First-principles data

Ga2AlN2Sb [P3m1] by HSE => density of states within about 0.2 eV of the Fermi energy 0.187 states/eV per atom